Calculated properties

HISS run on interstitial H in amorphous InGaZnO4 of low density (4.75 g/cm³), mean over sites (remark: a learned potential made the glass; only 16 of 32 sites gave a value; leaves out levels buried in the valence band, so may be too shallow) finished: ε_occ(H) − E_CBM, q = -1 = -2.92 eV
rev-vdW-DF2 run on CH3NCH2 on a ScSi(010) surface terminated by both Sc and Si atoms (indexed with c < a < b) (remark: the program warned about an electronic state) finished: shortest interfacial C–Sc bond, adsorbate C to surface Sc = 2.25 Å, shortest interfacial N–Sc bond, adsorbate N to surface Sc = 2.00 Å, longest intra-adsorbate C-H bond length = 1.14 Å, longest intra-adsorbate C-N bond length = 1.44 Å
optB88-vdW//rev-vdW-DF2 run on TaCl5 (space group C2/m) (remark: not checked against measurements; has imaginary modes) finished: harmonic formation enthalpy at 298 K relative to solid Ta and gaseous Cl2 at 1 bar = -1.585 eV per atom
r²SCAN+rVV10 run on one Cr atom on free-standing monolayer 1T-SnS2 with two S vacancies, one in each face and as close as they can be (remark: not checked against measurements) finished: cross-layer diffusion barrier starting at the landing site = 1.74 eV, out-of-plane migration barrier through the layer, starting at the deepest site = 2.83 eV
PBE0-D3(BJ) run on gaseous SePh2 finished: Se-C internuclear separation (center-ligand) = 1.911 Å, q_IAO of the central Se = 0.21 e, q(Se) of the central atom from Bader analysis = 0.28 e
ωB97M-V without VV10//ωB97X-D3(BJ) run on gaseous GeH3(SH), name: (sulfanyl)germane (remark: not checked against measurements) finished: static electronic polarizability (αxx + αyy + αzz)/3 = 8.24 Å3
r²SCAN + Landauer transport run on interstitial C at the 52.2° Σ75 asymmetric GB in bcc Mo with (3 -4 0)/(2 -11 10) planes, MLIP stability rank 57/140 (rank 1 most stable), solute coverage 0.67 atoms/nm² (remark: this method missed its lab check on pure metals' clean boundaries) finished: ΔRA relative to the clean boundary = 0.028 fΩ m², AR = 0.972 fΩ m², mean electron reflectivity seen from the (3 -4 0) grain = 53.7 %, mean electron reflectivity seen from the (2 -11 10) grain = 53.0 %, area-normalized Landauer conductance = 0.5491 ×10¹⁵ S/m²
transition-state theory on HSE06-D3(BJ)//r²SCAN+rVV10 run on NH2/NH-terminated amorphous Si3N4 (4.3 NH2/nm², 4.3 NH/nm²), MoO2Cl2 adsorbed on a full inhibitor layer of pivalic acid (bound by tBuCOOH + NH2* → C5H9O2* + NH3; 3.4 per nm²), less one molecule per cell,, lateral cell area: 1.16 nm² (remark: not checked against measurements; one patch of a glass that a learned potential made; the slab has a lower form; with estimated vibrations) finished: activation energy for molecular desorption from the Arrhenius equation at 400 °C = 1.15 eV, log10(k_des/s⁻¹) for molecular desorption at 250 °C = 7.9, log10(k_des/s⁻¹) for molecular desorption at 400 °C = 10.4, log10(k_des/s⁻¹) for molecular desorption at 550 °C = 11.9
RPBE run on HfO2/SiO2 on Si(110), Si dangling bond (backed by three Si, a centre of the Pb family) near the interface, 0.7 Å into the Si from interface 1, the upper (110) face of Si against SiO2, total charge 0, reaction: Si• + H2 → Si-H + H (remark: one path at one site in one model; the end was held apart, and is no minimum; a doubtful saddle; no saddle lies above both ends; the same calculation in HSE06 missed its lab check) finished: activation energy for the reverse reaction, Ea,r = 0.00 eV
r²SCAN+rVV10//rev-vdW-DF2 run on decomposition of MoCl2* into MoCl* and Cl* over the Mo/Si-terminated (110) facet of MoSi2 in its tetragonal phase (remark: this method puts whole depositions too far uphill) finished: reaction energy E_rxn, non-interacting separate adsorbates = 0.88 eV
LAK on r²SCAN geometries run on amorphous indium gallium oxide with an atomic In:Ga ratio of 1:1, In atom (neighbours O at 2.05, 2.05, 2.12, 2.19 and 2.20 Å; nearest metal Ga at 3.13 Å; 2.35 Å from the defect) at an O vacancy (charge +1; the missing O was bonded to 1 In and 2 Ga; nearest metals Ga at 1.8 Å, Ga at 1.9 Å, In at 2.3 Å, In at 3.5 Å and Ga at 3.6 Å) (remark: not checked against measurements; a learned potential made the glass; the isotropic part lacks core polarization; this form is never the stable one in HSE06) finished: ¹¹⁵In isotropic hyperfine coupling constant = -41.1 MHz, ¹¹⁵In hyperfine interaction along the principal axis of weakest coupling = -35.2 MHz, principal hyperfine parameter Aii of ¹¹⁵In (second largest in magnitude) = -43.5 MHz, largest-magnitude eigenvalue of the In-115 hyperfine matrix = -44.6 MHz
transition-state theory on rev-vdW-DF2//r²SCAN+rVV10 (no better than guessing on published processes) run on clean molybdenum (110) versus OH-terminated amorphous SiO2 (4.1 OH/nm²), initial uptake of MoCl5 after the inhibitor trichloro(propyl)silane (100 Pa; a full layer wherever it stays), 10 Pa precursor partial pressure (remark: this method missed its lab check on sticking probabilities; first steps on ideal surfaces, not a film's selectivity; one patch of a glass that a learned potential made; the limits are for a further step that takes 1 s or no time; the slab has a lower form; this approach missed its lab check on selectivity; uptake on Mo(110) is rough; uptake on SiO2 may be too low) finished: minimum log10 ratio of the uptake rate on Mo(110) to that on SiO2 at 250 °C = 0.9, upper bound of log_10(r_Mo(110)/r_SiO2), r = uptake rate, at 250 °C = 2.0
RPBE//rev-vdW-DF2 run on CH3CH(CH3)O-covered Al-terminated Al3Ti(110), simulation cell of 1.4 nm² in the surface plane (remark: not checked against measurements) finished: adlayer formation energy per adsorbate at 0.7 nm⁻², from CH4(g), H2O(g) and H2(g) = 1.75 eV, adlayer formation energy per adsorbate at 1.4 nm⁻², from CH4(g), H2O(g) and H2(g) = 1.78 eV, adlayer formation energy per adsorbate at 2.9 nm⁻², from CH4(g), H2O(g) and H2(g) = 1.87 eV, adlayer formation energy per adsorbate at 3.6 nm⁻², from CH4(g), H2O(g) and H2(g) = 1.92 eV, adlayer formation energy per adsorbate at 4.3 nm⁻², from CH4(g), H2O(g) and H2(g) = 2.10 eV, adlayer formation energy per adsorbate at 5.0 nm⁻², from CH4(g), H2O(g) and H2(g) = 2.43 eV
GGA-PBEsol run on polar orthorhombic ZrO2 (S.G. 29, Pca21), 1.56% O site vacancies, uncompensated, Zr32O63 supercell, -2% biaxial strain in the (001) film plane (remark: not checked against measurements) finished: a-axis lattice constant = 5.150 Å, b-axis lattice parameter = 4.950 Å, unit-cell parameter c = 5.134 Å
r²SCAN+rVV10 run on 1,3-dimethylimidazol-2-ylidene adsorbed on amorphous SiO2 with 4.1 OH per nm², molecular adsorbate, areal density 0.69 nm⁻² (remark: one small patch, and a learned potential made the glass; the surface is metastable, as it has a lower form; at best metastable, as a reacted form is lower in r2SCAN+rVV10) finished: E_def(surface) = 2.34 eV, adsorbate distortion energy = 0.12 eV, adsorbate-surface interaction energy E_int at the adsorbed geometry = -3.71 eV, ΔEc,nl on adsorption (nonlocal dispersion term) = -0.35 eV
r²SCAN+rVV10 run on polar orthorhombic (Pca21) HfO2 with Si on 6.25% of the cation sites, with the dopants filling adjacent cation planes in turn, normal to the polar phase's b axis, stress-free, Hf30Si2O64 cell, uniform polarization reversal with the polar and spacer layers swapping roles (remark: this method missed its lab check; real films switch at far lower fields) finished: intrinsic coercive field from the maximum slope of the switching path, forward = 2.6 MV/cm, intrinsic Ec from the steepest slope of the path (backward) = 7.1 MV/cm
r²SCAN run on amorphous indium zinc oxide with an atomic In:Zn ratio of 1:2, O atom (bonded to 3 In; to 3 In and 1 Zn without the defect; 2.38 Å from the defect) at interstitial H (charge -1; as a hydroxyl; nearest metals Zn at 2.5 Å, Zn at 2.5 Å, Zn at 2.6 Å, Zn at 2.6 Å and In at 2.7 Å) (remark: not checked against measurements; a learned potential made the glass; it may ionize in a larger cell; metals trap two of the electrons, and in HSE06 such forms are almost never as stable as charge +1; without the cell's charged background, about 0.2 eV higher per unit of positive charge; with the core hole its sign may differ) finished: initial-state O 1s core-level shift (CLS) from the mean O binding energy in the defect-free film = -0.21 eV, initial-state oxygen 1s core-electron binding energy minus that of the same atom without the defect = -0.31 eV
B3LYP-D4/C-PCM with no outer waters run on aqueous [B(C3H3O4)(OH)2(H2O)], tetrahedral, singlet, ligand bound by 1 carboxyl O, protonated at carboxyl O; ligand, in any protonation state: malonate finished: B-O(carboxy) bond length = 1.490 Å, bond length R(B–OH) = 1.403 Å, bond length R(B–OH₂) = 1.686 Å
r²SCAN run on amorphous In-Ga-Zn oxide (In:Ga:Zn = 4:1:1), O atom (bonded to 4 In; 2.82 Å from the defect) at an O vacancy (charge +2; the missing O was bonded to 3 In and 1 Ga; nearest metals In at 2.2 Å, Ga at 2.2 Å, In at 2.4 Å, In at 2.7 Å and Zn at 3.0 Å) (remark: such values missed their lab check; a learned potential made the glass; includes a lasting rearrangement of the glass) finished: nuclear quadrupole coupling constant C_Q of ¹⁷O = 3.91 MHz, ηQ = 0.33
GGA-PBEsol run on α-Co, point defect Re_{Co} (remark: the same calculation in RPBE missed its lab check) finished: relaxation volume = 2.2 Å3, dE_f/dε for biaxial strain in the (001) plane, tension positive = -74 meV/%, strain derivative of the defect formation energy under uniaxial tension along [100] = -22 meV/%
LDA run on Pca21-phase ZrO2 with germanium on 6.25% of its cation sites and charge-uncompensated vacancies on 1.56% of its O sites, fully relaxed, one Zr30Ge2O63 special quasirandom structure (SQS), single-domain, x_1 along the long axis and x_3 along P, with P referenced to fluorite (remark: not checked against measurements) finished: second-order elastic constant C11 = 360 GPa, second-order elastic constant C22 = 363 GPa, second-order elastic constant C33 = 358 GPa, second-order elastic constant C23 = 126 GPa, second-order elastic constant C13 = 117 GPa, second-order elastic constant C12 = 144 GPa
PBE0-D3(BJ)/SMD//B3LYP-D4 run on the aqueous cleavage of the In-O bond of In(OH)F(H2O)-OIn(OH)2(H2O) (a cluster model of In2O3) by H2O2 (keeping its O-O bond), 3 further explicit waters, etchant at 1 mol/L, a path on which the metal first binds the new group (remark: this method missed its lab check; includes the metal's uptake of water; the metal may hold too few waters; forms with a further bridge, which can be much lower, were left out) finished: free energy of the pre-reaction complex with respect to the isolated reactants at 25 °C = -37.0 kJ/mol, Gibbs energy of activation Δ‡G for TS1 measured from the isolated reactants (formation of the In-O bond, 25 °C) = -10.7 kJ/mol, Gibbs free energy of the first intermediate (bond intact, new non-water ligand on the metal) relative to the separated reactants at 25 °C = -33.4 kJ/mol, G_rel of intermediate 2 after coordination of a new non-water ligand to the metal and before bond cleavage (25 °C, reference: separated reactants) = -43.5 kJ/mol, Gibbs energy ΔG at 25 °C of transition state 3 (indium–oxygen bond cleavage accompanied by hydrogen transfer) referenced to infinitely separated reactants = 0.9 kJ/mol, product-complex free energy at 25 °C, referenced to the free reactants = -17.8 kJ/mol
GGA-PBEsol run on Σ5 (001) twist grain boundary in C11b WSi2 (remark: not checked against measurements; a lower structure may exist; the cut leaves faces that lie above the crystal's plain ones) finished: work of separation = 3.76 J m⁻²
r²SCAN on r²SCAN+rVV10 geometries run on GeO2 glass, reaction Ge-O + HF → Ge-F + H-O of one molecule with one Ge-O bond, one scissile bond of 1.76 Å selected for a low-lying transition state, with 4 O around the target Ge and 2 Ge around the leaving O, whose other bond is at 110° to it (remark: not checked against measurements; a learned potential made the glass; other bonds change too) finished: pre-reaction complex (PRC) formation energy from the free gas molecule and the empty glass host = -0.57 eV